Calculated properties

Q: What does r2SCAN+rVV10 give for Rh3Tl2S2 in R-3m?
A: The density is 10.06 g/cm³, the energy above competing phases is -28 meV/atom, the cohesive energy is 4.46 eV/atom and the states at Fermi level is 0.56 per eV per atom.